Compound, Symmetry, Theory, Remark, Result
Sr₃Pd₂Sn₃, "C2/m, No. 12", PET-MAD-S 1.6 (machine-learned potential), -, B_0 41 GPa
Ag3AsS4, Pmn21, GW (G₀W₀@HSE06), doubtful, calculated widest DOS gap near the Fermi level E_F 1.413 eV